Computed values

Calculations on CdZn5S5Se (space group P3m1) with PET-OMAD-S (machine-learned potential) yield a bulk modulus B_0 of 70 GPa. With r2SCAN, we obtain for MgCd3SeTe3 (space group R3m) a volume of 33.0 Å3/atom.